First-principles data

According to HISS, a regular O atom near the interface of amorphous SiO2 on β-Ga2O3(-201) (0.4 Å into the amorphous SiO2 from interface 1, total charge +1, reaction: O-H → H on another O, sought towards the channel's middle) (remark: one path at one site in one model; the reactants have a lower arrangement; not checked against measurements) has a forward reaction barrier of 1.21 eV and a reaction energy ΔEr (EFS − EIS) of 0.68 eV.
According to HSE06, an O vacancy near the interface of HfO2/SiO2 on the (110) surface of Si (1.5 Å into the amorphous HfO2 from interface 2, the first interface of SiO2 with HfO2, total charge +1, reaction: H in the O vacancy → the vacancy + H on a nearby anion) (remark: one path at one site in one model; not checked against measurements) has a forward reaction barrier of 2.42 eV, an Ea,rev of 0.36 eV and a reaction energy ΔEr (EFS − EIS) of 2.06 eV.
At the RPBE level, a regular Si-N bond near the interface of nitrided SiO2 on Si0.75Ge0.25(110) strained to Si (0.2 Å into the amorphous SiO2 from interface 1, total charge 0, reaction: Si-N + H2 → Si-H + H-N) (remark: one path at one site in one model; may include a change elsewhere in the stack; not checked against measurements) shows a forward reaction barrier of 0.99 eV, an Ea,rev of 1.76 eV and a reaction energy ΔEr (EFS − EIS) of -0.77 eV.
At the HISS level, a threefold-coordinated N with a dangling bond (bonded to three Ga) near the Al2O3/Al0.25Ga0.75N(0001) interface (1.0 Å into the Al0.25Ga0.75N from interface 2, the N face, (000-1), of Al0.25Ga0.75N against Al2O3, total charge 0, reaction: N-H → bare N + H on a nearby anion) (remark: one path at one site in one model; not checked against measurements) shows a forward reaction barrier of 1.80 eV, an Ea,rev of 0.16 eV and a reaction energy ΔEr (EFS − EIS) of 1.64 eV.
At the HISS level, a regular Al–O bond near the a-Al2O3/SnO(001) interface (0.4 Å into the amorphous Al2O3 from interface 1, total charge 0, reaction: Al-O + H2 → Al-H + H-O) (remark: one path at one site in one model; an end point may not be fully relaxed; may include a change elsewhere in the stack; not checked against measurements) shows a forward reaction barrier of 0.38 eV.
At the RPBE level, an O vacancy in the interface region of SiO2 on Si(001), model 3 (5.7 Å into the amorphous SiO2 from interface 1, total charge 0, reaction: Si-Si + NH3 → Si-NH2 + H-Si) (remark: one path at one site in one model; an end point may not be fully relaxed; may include a change elsewhere in the stack; more than one step, with one saddle converged; the path dips below its start; not checked against measurements) shows a forward reaction barrier of 1.67 eV.
At the RPBE level, an AsGaIn≡As• centre near the interface of Al2O3 on As-terminated In0.5Ga0.5As(001) (1.3 Å into the In0.5Ga0.5As from interface 1, the upper As-terminated (001) face of In0.5Ga0.5As against Al2O3, total charge 0, reaction: As-H → bare As + H on a nearby anion) (remark: one path at one site in one model; not checked against measurements) shows a forward reaction barrier of 1.43 eV.
According to r2SCAN, a Ga DB backed by three N atoms near the interface of SiO2 with the polar faces of Al0.25Ga0.75N (0.6 Å into the Al0.25Ga0.75N from interface 1, the metal face, (0001), of Al0.25Ga0.75N against SiO2, total charge 0, reaction: among the atoms of Ga-Cl + H2O, a step that breaks Al-Cl and forms Al-O) (remark: one path at one site in one model; a more direct path may be much lower; may include a change elsewhere in the stack; the reactants have a lower arrangement; not checked against measurements) has a forward reaction barrier of 0.38 eV.
According to HISS, Si dangling bond (Ge, O, Si back bonds) near the interface in HfO2/SiO2/Si0.5Ge0.5(001) strained to match Si (0.7 Å into the Si0.5Ge0.5 from interface 1, the upper (001) face of Si0.5Ge0.5 against SiO2, total charge 0, reaction: Si-H → H in one of that atom's back bonds) (remark: one path at one site in one model; the same calculation in HSE06 missed its lab check) has a forward reaction barrier of 2.41 eV.
At the HISS level, a regular Si-O bond near the interface of SiO2 on the polar faces of 4H-SiC (model 4) (1.4 Å into the amorphous SiO2 from interface 1, the Si face, (0001), of 4H-SiC against SiO2, total charge 0, reaction: Si-O + H2 → Si-H + H-O) (remark: one path at one site in one model; not checked against measurements) shows a forward reaction barrier of 2.46 eV, an Ea,rev of 1.04 eV and a reaction energy ΔEr (EFS − EIS) of 1.41 eV.
According to HSE06, a regular Zr–O bond near the m-ZrO2(001)/a-SiO2 interface (0.3 Å into the monoclinic ZrO2 from interface 1, total charge 0, reaction: Zr-O + H2 → Zr-H + H-O) (remark: one path at one site in one model; not checked against measurements) has a forward reaction barrier of 1.62 eV, an Ea,rev of 0.59 eV and a reaction energy ΔEr (EFS − EIS) of 1.03 eV.
At the r2SCAN level, the •Ge≡Ge3 defect near the Al2O3/Ge(001) interface (0.6 Å into the Ge from interface 2, the lower (001) face of Ge against Al2O3, total charge +1, reaction: Ge-H → bare Ge + H in a nearby bond) (remark: one path at one site in one model; a carrier stays in the bands, so the reacting atoms have another charge; not checked against measurements) shows a forward reaction barrier of 1.92 eV, an Ea,rev of 0.70 eV and a reaction energy ΔEr (EFS − EIS) of 1.23 eV.
At the HSE06 level, germanium dangling bond with two Ge neighbors and one O neighbor, near the interface between Ge(001) and HfO2 (0.4 Å into the Ge from interface 2, the lower (001) face of Ge against HfO2, total charge +1, reaction: Ge-H → bare Ge + H in a nearby bond) (remark: one path at one site in one model; a route with other bond changes is lower; more than one step, with one saddle converged; a carrier stays in the bands, so the reacting atoms have another charge; not checked against measurements) shows a forward reaction barrier of 1.71 eV and an Ea,rev of 0.50 eV.
According to HISS, a threefold-coordinated N with a dangling bond (bonded to three Ga) near the Al2SiO5/GaN(0001) interface (1.0 Å into the GaN from interface 2, the N face, (000-1), of GaN against Al2SiO5, total charge 0, reaction: N-H → bare N + H on a nearby anion) (remark: one path at one site in one model; not checked against measurements) has a forward reaction barrier of 1.93 eV.
At the RPBE level, a normal Si–O bond near the interface of SiO2 with the polar faces of GaN (1.4 Å into the amorphous SiO2 from interface 2, the N face, (000-1), of GaN against SiO2, total charge 0, reaction: Si-O + H2 → Si-H + H-O) (remark: one path at one site in one model; the bonds that change differ from those named; may include a change elsewhere in the stack; not checked against measurements) shows a forward reaction barrier of 2.92 eV, an Ea,rev of 1.32 eV and a reaction energy ΔEr (EFS − EIS) of 1.60 eV.
According to r2SCAN+rVV10, a Si dangling bond back-bonded to three O atoms near the interface of SiO2 on Si0.5Ge0.5(001) strained to Si (3.6 Å into the amorphous SiO2 from interface 2, total charge 0, reaction: Si-H + HCl → Si-Cl + H2) (remark: one path at one site in one model; not checked against measurements) has a forward reaction barrier of 1.57 eV.